Simulation summary

Nb6TeSe in Pm-3
functional: HSE06
calculated band gap: 0.00 eV

PtAu3Pd2Cu6 in I4mm
functional: PET-OMat-S (machine-learned potential)
energy of formation: -0.11 eV/atom

ZrTi2Sn2Se10, isolated sheet
functional: r²SCAN
electron affinity: 5.42 eV

VSn3S4Se4 in P2/m, bismuth-on-sulfur substitution (next to 3 Sn), 1 in 8
functional: r²SCAN
density of states within about 0.4 eV of the Fermi level: 0.216 states/eV per atom
spin polarisation near the Fermi level: 47.70 %
net spin moment of the cell: 3.074 μB
largest spin moment on one atom: 1.675 μB